TiCu (Amm2), -3% uniaxial strain along [100]
functional: r2SCAN
electronic DOS in a window of about ±0.2 eV centered on the Fermi energy: 0.946 states/eV per atom
strain energy per atom: 4.854 meV/atom
uniaxial tensile stress (negative in compression): -3.496 GPa

WMoS₂Se₂ (P6̄m2), -4.5% biaxial strain in the (0001) plane
functional: PBE+D3(BJ)
static k value: 13.8

NaLiCl₂ (P4/mmm)
functional: PBEsol
remark: doubtful
hole conductivity effective mass (directional harmonic mean): 1.176 m0

YScO3 (P63/mmc)
functional: LAK
cell volume per atom: 13.9 Å^3/atom

HfTaC₂ (Pm), +1.5% shear strain between [001] and [010]
functional: PBE
electronic DOS in a window of about ±0.4 eV centered on the Fermi energy: 0.254 states/eV per atom
strain energy per atom: 1.944 meV/atom
shearing stress (τ): 3.483 GPa

YH₂F (P4/mmm)
functional: PBE
effective mass of electrons: 0.80 m0

TiZr₂O₆ (P3̄m1)
functional: rSCAN
ΔEf: -3.53 eV/atom

Sc₄InN₅ (Immm)
functional: r2SCAN
transverse wave speed cT in a polycrystalline solid: 5.301 km/s
Debye characteristic temperature from elastic data: 770.1 K